Computed values

Compound; System; Theory; Remark; Closest F–La contact distance to the surface [angstrom]; Largest F(adsorbate)–La(surface) bond distance [angstrom]; z − z(top heavy atom of the adsorbate-free surface) [angstrom]
pristine (0001) facet of hexagonal-phase La₂O₃; F atom (bonded to 4 La of the surface) of reacted MoF6 (split into F5MoO (with O from the slab, on La) and F (on La)), adsorbate coverage of 0.83 per nm²; r2SCAN+rVV10; other products may be lower; 2.46; 2.56; -1.0